compound	system	theory	remark	¹¹⁵In NQCC (C_Q) [MHz]	asymmetry η_Q of the quadrupole coupling tensor
melt-quenched amorphous InGaZnO4 (quench rate 3 K/ps)	In atom (bonded to 6 O at 2.05 to 2.43 Å) (the lower in coupling of 2 such), quenched structure 4, no defects	DFT-r2SCAN	such values missed their lab check, which had only other elements; a learned potential made the glass; the sign means little, as η is near 1	-325	0.95